Compound  System  Functional  Remark  Mean H-C ICOHP (added H bonded to 1 C) [eV]  Mean H-C bond order ICOBI (added H bonded to 1 C)
diamond(111), with one H on each top C atom, after adsorbing 2.3 H per nm²  0.88 nm² cell  r2SCAN+rVV10  a rebuilt layer, which a real surface needn't reach; from a provisional projection  -9.29  0.88
4H-SiC(11$\bar{2}$0), originally bare, with an adsorbed HF density of 14.9 nm⁻²  surface unit cell of 1.07 nm²  r2SCAN+rVV10  a rebuilt layer, which a real surface needn't reach; from a provisional projection  -8.43  0.89